| crystal | symmetry | functional | remark | mixing enthalpy with respect to P1 La4Se3S5 and P1 La4Te3S5 [meV/atom] |
|---|---|---|---|---|
| La4S5SeTe2 | P1, No. 1 | optB88-vdW | doubtful: it includes the strain energy of another functional's geometry | 17.70 |